orthorhombic BaNiAs2 [Fmm2, no. 42] by r²SCAN -> ⟨V_Bader⟩(Ba) 27.0 Å^3, ⟨V_Bader⟩(Ni) 13.6 Å^3, ⟨V_Bader⟩(As) 27.1 Å^3
rhombohedral ordered Mg0.75Hg0.25Cl2 [R-3m, no. 166] by r2SCAN+rVV10 -> ⟨V_Bader⟩(Mg) 5.5 Å^3, ⟨V_Bader⟩(Hg) 19.0 Å^3, ⟨V_Bader⟩(Cl) 30.0 Å^3
Ba2BiSe4 [Pbam] by r2SCAN+rVV10 -> ⟨V_Bader⟩(Ba) 27.9 Å^3, ⟨V_Bader⟩(Bi) 24.0 Å^3, ⟨V_Bader⟩(Se) 36.7 Å^3
orthorhombic CsAgUTe3 [Cmcm, no. 63] by r2SCAN+rVV10 -> ⟨V_Bader⟩(Cs) 38.2 Å^3, ⟨V_Bader⟩(Ag) 22.6 Å^3, ⟨V_Bader⟩(U) 22.7 Å^3, ⟨V_Bader⟩(Te) 43.5 Å^3